Formula & Space group & Case & Functional & Remark & Result \\
\hline
Sc4PTe4 & C2/m & - & HSE & - & mean atomic volume 25.7 Å³ per atom \\
Nb3Ti2Mo4 & #164 & - & MACE-MPA-0 (machine-learned potential) & without LO-TO splitting & ω_max(Γ) 237 cm^-1 \\
K2CaIBr3 & #8 & - & r²SCAN & without LO-TO splitting & ω_max(Γ) 200 cm^-1 \\
magnesium carbodiimide & #166 & +2.25% biaxial strain in the (0001) plane & GLLB-SC & - & calculated VBM–CBM gap 6.56 eV \\